When the hexagonal NbB2(0001)/monoclinic As2Te3(100) interface is calculated with r2SCAN+rVV10 with HSE06 band edges (remark: this method failed a lab check: a barrier's change between two metals on one substrate), the electron barrier is 0.414 eV and the hole barrier is 0.252 eV.
When RuAl(110) bonded to ZrO2(101) (tetragonal zirconia structure) is calculated with r2SCAN+rVV10 with HSE06 band edges, the electron barrier is 1.81 eV.